BeAlBO4 (Cmcm); r²SCAN; modulus of elasticity in shear 189 GPa; Young's modulus 456 GPa
Ca3Cu4O7 (Cmmm); r²SCAN+U; modulus of elasticity in shear 57 GPa; Young's modulus 150 GPa
CaSn$_3$Te$_4$ (calcium tin telluride) (Pm$\bar{3}$m); r²SCAN+rVV10; modulus of elasticity in shear 28 GPa; Young's modulus 69 GPa
Hf-Ti-Mo-Au compound HfTiMoAu (P4/nmm); r²SCAN; modulus of elasticity in shear 45 GPa; Young's modulus 123 GPa
Li$_9$MnFe$_6$P$_8$O$_{32}$ (Pm); r²SCAN+U; modulus of elasticity in shear 49 GPa; Young's modulus 126 GPa
ErMnSi (Pnma); r²SCAN; modulus of elasticity in shear 61 GPa; Young's modulus 149 GPa
hexagonal perovskite barium nickelate; r²SCAN; modulus of elasticity in shear 29 GPa; Young's modulus 80 GPa
SrHo2Te4 (P2/m); r²SCAN+rVV10; modulus of elasticity in shear 23 GPa; Young's modulus 57 GPa